Calculations on the Magnéli phase V4O7 (214) surface (terminated by 1.5 O (out of 2 O), with 0.5 O (out of 2 O) and V4O3 beneath) with r2SCAN meta-GGA yield a surface energy σ of 1.2 J/m^2. With r2SCAN meta-GGA, we obtain for a neutral Sc vacancy (V(Sc)) in Sc2RhB6 (scandium rhodium boride) in Pbam, #55 (site 4g at 0.06 0.13 0, Sc-rich) a defect formation energy without geometry optimisation of 4.26 eV and a change in total magnetic moment of 0.0 Bohr magnetons. With r2SCAN meta-GGA, we obtain for the AlSbO4 (100) surface in I41md, #109 (O-terminated, with AlSbO2 beneath) a calculated band gap at the surface of 1.62 eV. With r2SCAN meta-GGA, we obtain for the (10-10) facet of TiNiGa intermetallic in P-62m, #189 (terminated by a half layer of TiNiGa, with Ga beneath) a mean tensile surface stress (τ11 + τ22)/2 of 1.5 N/m. With PBE0, we obtain for Sc on Hf's site next to Y on Hf's site in monoclinic HfO2 in P21/c an E_bind (Sc(Hf) (q = 0) + Y(Hf) (q = 0) -> (Sc(Hf)–Y(Hf)) (q = 0), energy cost of separating the pair) of 1.13 eV and an E_bind (Sc(Hf) (q = -1) + Y(Hf) (q = -1) -> (Sc(Hf)–Y(Hf)) (q = -2), energy cost of separating the pair) of -0.17 eV. Calculations on the TeF4 (102) surface in P212121, #19 (F-terminated, with a half layer of F, TeF3 (out of Te2F3), F, F, Te2F2 (out of Te2F3), F, a half layer of F and F beneath, from the bulk band edges) with r2SCAN+rVV10 yield an E_vac − E_VBM of 8.6 eV. With r2SCAN with HSE06 band edges, we obtain for V on Sn's site in Zn2SnSiP4 in I-4 a no. of unpaired e⁻ (charge +1) of 0.00, a no. of unpaired e⁻ (charge 0) of 1 and a no. of unpaired e⁻ (charge -1) of 2. Calculations on a random alloy of NiAl0.5Ga0.5 in Pm-3m with r2SCAN meta-GGA yield a ⟨dNN(Ni–Al)⟩ of 2.49 Å and a ⟨dNN(Ni–Ga)⟩ of 2.49 Å.